Calculated properties

At the PET-OMAD-S+D3(BJ) (machine-learned potential) level, Mg$_{2}$SeBr$_{2}$ [P$\bar{3}$m1] shows an E$_{f}$ of -1.58 eV per atom. At the SevenNet-l3i5 (machine-learned potential) level, Mg6La4CdAg [Fmm2] shows an E$_{f}$ of -0.18 eV per atom. At the PBEsol level, Ni$_{3}$ZnSi$_{2}$ [P6/mmm] shows an E$_{f}$ of -0.47 eV per atom. At the PBEsol level, PNSe [P3$_{2}$] shows an E$_{f}$ of 0.01 eV per atom. At the LDA level, Zn2GeO4 [I-42m] (remark: doubtful: it includes the strain energy of another functional's geometry) shows an E$_{f}$ of -1.76 eV per atom. According to PBEsol, KInCl$_{4}$ [I4$_{1}$/a] has an E$_{f}$ of -1.47 eV per atom. At the r2SCAN+D3(BJ) level, PtN$_{2}$O$_{2}$ [R$\bar{3}$m] shows an E$_{f}$ of -0.33 eV per atom. At the SCAN level, Ir$_{3}$Zn [P4/mmm] (remark: doubtful: it includes the strain energy of another functional's geometry) shows an E$_{f}$ of -0.06 eV per atom.